First-principles data

## TiVO4 (space group I-4m2), +3.6% biaxial strain in the (001) plane
DFT-r2SCAN results
average DOS within approximately ±0.2 eV of the Fermi level: 0.603 states/eV per atom
spin polarization near the Fermi level: 99.99 %
maximum site-projected spin moment: 0.856 Bohr magnetons

## As₂Ga₂In₃N₃ (space group No. 44)
DFT-PBE results
average DOS within approximately ±0.2 eV of the Fermi level: 0.126 states/eV per atom

## NOZr₂ (space group No. 166)
RPBE results
average DOS within approximately ±0.2 eV of the Fermi level: 0.394 states/eV per atom
average band velocity magnitude at EF: 7.135 10⁵ m/s

## MnPtAlSn (space group F-43m), on the lattice of MnNiAlSn
DFT-PBE results
average DOS within approximately ±0.2 eV of the Fermi level: 0.679 states/eV per atom
average band velocity magnitude at EF: 2.778 10⁵ m/s
spin polarization near the Fermi level: -67.47 %
maximum site-projected spin moment: 3.199 Bohr magnetons

## CuSn2 (space group Cmmm)
rev-vdW-DF2 results
average DOS within approximately ±0.2 eV of the Fermi level: 0.440 states/eV per atom

## Ta-W-Rh compound TaWRh₆ (space group No. 123), on the lattice of TaWCo6
DFT-PBE results
average DOS within approximately ±0.2 eV of the Fermi level: 0.420 states/eV per atom

## CGe₂Pb (space group No. 156)
r2SCAN+rVV10 results
average DOS within approximately ±0.2 eV of the Fermi level: 0.457 states/eV per atom
average band velocity magnitude at EF: 6.689 10⁵ m/s

## CHg₂Na₂Se (space group No. 187)
DFT (LDA) results
average DOS within approximately ±0.2 eV of the Fermi level: 0.275 states/eV per atom